Simulation summary

| compound | measured | method | valence offset (film less substrate) [eV] | conduction offset (film less substrate) [eV] |
|---|---|---|---|---|
| MgV₂O₆ (001)/ThO₂ (110) heterostructure | - | r²SCAN+rVV10 with HSE06 band edges | -0.107 | -2.16 |
| cubic HfO₂ (111)/hexagonal GaN (10-10) heterostructure | the interface of GaN with HfO2: valence band offset = 0.5 eV (GaN's edge is the higher, ALD film, XPS), conduction band offset = 1.5 eV (HfO2's edge is the higher, ALD film, XPS) | r²SCAN+rVV10 with HSE06 band edges | -1.51 | 0.720 |
| NaBr (100)/cubic GeTe (100) heterostructure, coincidence cell 2 | - | r²SCAN+rVV10 with HSE06 band edges | -2.63 | 2.43 |
| Na₂PtO₂ (001)/RuTe₂ (110) heterostructure | - | r²SCAN+rVV10 with HSE06 band edges | 0.0475 | 2.54 |